crystal	symmetry	method	electrons per atom (filled shells, Zn 3d)	band centre from the valence band top (filled shells, Zn 3d) [eV]	electrons per atom (filled shells, Mn 3d)	band centre from the valence band top (filled shells, Mn 3d) [eV]	electrons per atom (filled shells, O 2p)	band centre from the valence band top (filled shells, O 2p) [eV]
ZnMn11O16	C222, No. 21	r²SCAN+U	9.9	-5.40	5.0	-3.41	5.1	-3.86